Simulation summary

Mg2 Rh1 Sr1(11-20) slab (R3m), slab thickness = 4.6 Å / r²SCAN+SOC / average DOS within approximately ±0.2 eV of the Fermi level: 0.492 states/eV per atom
Ga5 Hf1 Mn2 (C2/m), $\mathrm{Ta_{Hf}}$ center, site fraction 1/4 / MACE-MPA-0 (machine-learned potential) / substitution energy: 1.03 eV
Hg1 I2 Pb2 S2(010) slab (C2/m), slab thickness = 6.6 Å / PBEsol / VBM depth below vacuum: 5.43 eV
Nb1 O6 Ta2 (P4$_2$/mnm) / HSEsol / average DOS within approximately ±0.4 eV of the Fermi level: 0.220 states/eV per atom
K1 Rh1 Se2(10-10) slab (P-3m1), slab thickness = 16.5 Å / PET-MAD-S 1.6 (machine-learned potential) / surface formation energy: 0.48 J m⁻²
Ge1 Si1 (P3m1), $\mathrm{As_{Ge}}$ center (site 1 of 3), site fraction 1/12 / r²SCAN / length of lattice vector a: 3.931 angstrom / unit-cell parameter c: 9.562 angstrom / average nearest-neighbor distance at the 4-coordinate dopant site: 2.467 angstrom / ΔV/V (per-atom volumes): -0.059 %
F8 Ni2 Pt1(001) slab (C2/m), slab thickness = 4.2 Å / PBEsol (remark: not the ground state) / surface formation energy: 0.14 J m⁻²
Al6 Cu1 Ni3 Pt2 (Amm2), $\mathrm{Mn_{Pt}}$ center (next to 8 Al, 1 Cu, 1 Ni and 4 Pt), site fraction 1/4 / PBEsol / length of lattice vector a: 2.935 angstrom / unit-cell edge length b: 5.873 angstrom / unit-cell parameter c: 17.47 angstrom / average nearest-neighbor distance at the 14-coordinate dopant site: 2.718 angstrom / ΔV/V (per-atom volumes): -1.904 %
Mo3 Zn1 (Pm-3n), neutral $\mathrm{H_{i}}$ center, supercell size: 32 atoms / r²SCAN / maximum atomic displacement in the host lattice: 0.058 angstrom
triclinic cupric tungstate, $\mathrm{Fe_{Cu}}$ center, site fraction 1/4 / r²SCAN (remark: not the ground state; doubtful) / net spin magnetisation per cell: 7 Bohr magnetons
Ge4 La1 Ni2 Y1 (C2) / BEEF-vdW / average DOS within approximately ±0.4 eV of the Fermi level: 0.438 states/eV per atom
As1 In2 P1(100) slab (Pmn2$_1$), slab thickness = 4.2 Å / r²SCAN / VBM depth below vacuum: 5.46 eV
B6 Sc2 Ti1(10-10) slab (P6/mmm), slab thickness = 4.6 Å / TM / work function: 3.99 eV
Au2 In2 Ni3 (R-3m) / WC / average DOS within approximately ±0.2 eV of the Fermi level: 0.582 states/eV per atom
Pd1 Rh1 Sc2 (P4/mmm) / HSE06 / average DOS within approximately ±0.4 eV of the Fermi level: 0.420 states/eV per atom
Nb1 O4 Rh1(010) slab (P2/c), slab thickness = 11.4 Å / HSE06 / calculated direct band gap: 2.506 eV
SrCaMgPBi (Cmc21) / r²SCAN / ΔE$_f$: -1.09 eV atom⁻¹
Fe3 Ir1 Si4 (R3) / r²SCAN / average DOS within approximately ±0.4 eV of the Fermi level: 0.524 states/eV per atom / spin polarization near E$_F$: -54.43 % / maximum site-projected spin moment: 1.187 Bohr magnetons
Ca1 I4 Tl2 (C2/m) / optB88-vdW (remark: doubtful: it includes the strain energy of another functional's geometry) / ΔE$_f$: -1.45 eV atom⁻¹
H1 Ho1 O1(110) slab (F-43m), slab thickness = 3.7 Å / PBEsol+SOC / surface formation energy: 0.94 J m⁻²
Br6 K3 La1(11-20) slab (R-3), slab thickness = 16.5 Å / HSE06 / mean nearest-neighbour distance: 3.017 angstrom / film thickness measured between the outermost atomic centers: 15.09 angstrom / shortest interatomic distance: 2.831 angstrom
Al1 In1 S2(010) slab (Ima2), slab thickness = 4.5 Å / LDA (remark: doubtful: it includes the strain energy of another functional's geometry) / surface formation energy: 0.59 J m⁻²
Bi1 Pd3 (Pmma) / HSE12 / calculated bandgap: 0.00 eV
Pt2Cu (C2/m) / r²SCAN / length of lattice vector a: 9.343 angstrom / unit-cell edge length b: 5.458 angstrom / unit-cell parameter c: 6.688 angstrom / conventional unit cell angle β: 90.37 degrees
La1 Mo1 N2 (P4/mmm) / r²SCAN / bulk elastic modulus: 191 GPa
In3Se2 (R-3m) / PBEsol / average DOS within approximately ±0.4 eV of the Fermi level: 0.297 states/eV per atom
N6 Sc1 Y5 (C2/m) / r²SCAN+rVV10 / hole conductivity effective mass (directional harmonic mean): 0.382 m0
As1 Ba3 Na3 Sb2, slab model of the (10-10) surface, thickness ≈ 7 Å, indices referred to the ordered cell / HSE12 / calculated direct band gap: 0.891 eV
I6 Na2 Pt1 (R-3), 2D slab, 1 monolayer / optB86b-vdW / E$_{vac}$ − E$_{CBM}$: 4.98 eV
Cr1 Rb1 Se2 (R-3m), neutral $\mathrm{Rb_{i}}$ center, supercell size: 28 atoms / r²SCAN / net spin magnetisation per cell: 22 Bohr magnetons / maximum site-projected spin moment: 3.252 Bohr magnetons
Pd1 Pt14 Ru1 (P4/mmm), neutral $\mathrm{V_{Pt}}$ center (site 2 of 5), 32-site supercell, all Δμ = 0 relative to the elemental phases / GAM (remark: doubtful: it includes the strain energy of another functional's geometry) / formation enthalpy: 1.24 eV
CsCl-type LaTl (Pm-3m), (110) surface, 5.5 Å film / PBEsol / average DOS within approximately ±0.2 eV of the Fermi level: 0.969 states/eV per atom